Simulation summary

TiN(100) after 2.8 per nm² N-to-3 Cl replacements on the bare surface, recoil ejection of TiCl4 from the surface, kick along the outward normal to the group TiCl4 as a whole with ligands that it shared with its neighbours, which has 1 Ti-N and 4 Cl-Ti bonds to the surface and whose Ti lies 0.48 Å below the highest atom, 0.71 nm² cell at 0 K
functional: r²SCAN
length of its Ti-N bond to the surface (before the kick): 1.98 Å
mean length of its Cl-Ti bonds to the surface (before the kick): 2.50 Å
mean Ti-Cl bond length within the group (before the kick): 2.38 Å
total Bader charge of the group (before the kick): -0.87 e
Bader charge of the kicked Ti (before the kick): 1.74 e
mean Bader charge of the N bonded to it (before the kick): -1.85 e